formula	symmetry	theory	theoretical bandgap [eV]
Ag2CdSnSe4	Fmm2	r2SCAN0	1.58